DFT results

Within HSE06 hybrid DFT, Pd2AgCu2In in P-6m2 is found to have a calculated band gap of 0.0 eV.
CaCoNiGe2 in I-4m2 (-3% biaxial strain parallel to (001)) was studied in r2SCAN meta-GGA, where its calculated band gap equals 0.0 eV.
Within optB88-vdW+SOC, IrCo5 in P-62m is found to have a calculated band gap of 0.0 eV.
C24H12B2N4S4 in P-1 was studied in r2SCAN+D3(BJ), where its calculated band gap equals 0.7 eV.